First-principles data

Compound & Symmetry & System & Functional & Remark & Result \\
\hline
gaseous BiF3⁻ & - & doublet, anion of: bismuth trifluoride & ωB97X-D3(BJ) & - & distance from central Bi to ligand F 2.168 angstrom; minimum F-Bi-F angle 119 deg; maximum F–Bi–F valence angle 122 deg \\
cubic BAs & F-43m & H hopping between interstitial positions, path: the lowest for long-range travel, charge -1 & DFT (r2SCAN) & not checked against measurements & migration energy Em at ΔV/V0 = -1.5% (hydrostatic) 0.997 eV; migration energy Em at ΔV/V0 = +1.5% (hydrostatic) 0.985 eV; diffusion barrier with -2% equibiaxial strain applied in the (001) plane (most favourable orientation) 0.823 eV; diffusion barrier with +2% equibiaxial strain applied in the (001) plane (most favourable orientation) 0.838 eV; migration energy at -1% strain under uniaxial stress along [110], most favorable orientation 0.944 eV; migration energy at +1% strain under uniaxial stress along [110], most favorable orientation 0.881 eV \\